compound; symmetry; method; calculated band gap [eV]
TiTaCo2; P4/mmm; HSEsol; 0.00